Computed values

1. gas-phase dissociative electron attachment e⁻ + SiMe3(NEt2) → SiMe2(NEt2) + CH3⁻: CCSD(T)//ωB97X-D3(BJ) (remark: not checked against measurements) thermodynamic threshold energy at 0 K 3.80 eV
2. gas-phase ion-pair formation e⁻ + B(CH2Ph)Cl2 → B(CH2Ph)Cl⁺ (rearranged) + Cl⁻ + e⁻: r2SCAN-D4//ωB97X-D3(BJ) (remark: not checked against measurements) thermodynamic threshold energy at 0 K 7.75 eV
3. gas-phase PH3⁺ formation via e⁻ + GeCl2(PH3) → GeCl2 + PH3⁺ + 2e⁻: ωB97M-V//ωB97X-D3(BJ) (remark: not checked against measurements) thermodynamic threshold energy at 0 K 10.18 eV
4. gas-phase dissociative ionization e⁻ + InMe(AsH3) → In(AsH3)⁺ + CH3 + 2 e⁻: B2GP-PLYP-D3(BJ)//ωB97X-D3(BJ) (remark: not checked against measurements) thermodynamic threshold energy at 0 K 7.40 eV